DFT results

crystal  case  theory  In-N Wiberg bond order (bond to the leaving group)  intrinsic atomic orbital charge on the central In [e]  intrinsic atomic orbital charge on the leaving N [e]
transition state for aqueous cleavage of the In-N bond in the In(OH)2(H2O)-NHIn(OH)2(H2O) cluster model of InN by OH⁻  3 further explicit waters, etchant at 1 mol/L, hydrolysis; at this point: In-N breaks and H transfer  ωB97M-V/SMD//B3LYP-D4  0.12  1.54  -1.03